DFT results

Within r²SCAN, Ba5Nb8O18 [P4/mmm, no. 123] is found to have a width of the hyperbolic range of photon energy of 0.00 eV, a chroma C* of 10, a lightness L* of 51, a redness a* of -3, a yellowness b* of 10 and a least plasma energy over polarisations of 2.00 eV.

CsPt2S3 [R-3m] was studied in r2SCAN+rVV10 with independent particles and r2SCAN+rVV10's gap, where its electronic permittivity by independent particles equals 8.33 and its spread of the onset of absorption between polarisations equals 0.09 eV.

Within r²SCAN, RbHgF3 [I4/mcm, no. 140] (remark: without LO-TO splitting) is found to have a highest zone-center phonon frequency of 446 cm⁻¹.

Cd5Te4Cl2 [P42/nmc, no. 137] was studied in r2SCAN+rVV10, where its density equals 5.44 g/cm³, its energy above competing phases equals 22 meV/atom and its cohesive energy equals 2.50 eV/atom.

Tl3AsSe3 [R3m, no. 160] was studied in r2SCAN with spin-orbit coupling, where its Rashba coefficient of the valence edge in r2SCAN equals 0.47 eV Å and its valley splitting of the valence edge in r2SCAN equals 0.000 meV.

Ti2O3(CNO)2 [P-1, no. 2] was studied in r2SCAN+rVV10, where its net magnetic moment equals 0.00 μB per atom.

Within r2SCAN+rVV10, Ti5AlC3H [R3m] is found to have a volume of 11.5 Å³ per atom.

Within r2SCAN+rVV10, L12 ScIn3 is found to have a density of 7.26 g/cm³, an energy above competing phases of -23 meV/atom, a cohesive energy of 3.45 eV/atom and a states at Fermi level of 0.51 per eV per atom.

InSbO4 [Cmmm, no. 65] was studied in r²SCAN, where its hole mass in the heaviest direction equals 2.29 mₑ, its holes' distance to the next band at their edge equals 0.54 eV, its least vertical distance from the electrons' band to the next, near its edge equals 3.92 eV and its holes' least distance to the next band, among the states near their edge equals 0.42 eV.

Within isotropic Eliashberg theory in r2SCAN, TiCuAl2 [P4/mmm] is found to have a superconducting temperature by isotropic Eliashberg theory in r2SCAN of 0.0 K.

Within anisotropic Eliashberg theory in PBEsol, RhPdPbSb [P3m1, no. 156] is found to have a superconducting temperature by anisotropic Eliashberg theory of 1.0 K.

Within r2SCAN+rVV10, CaZnSn [P63mc, no. 186] is found to have a net magnetic moment of 0.00 μB per atom.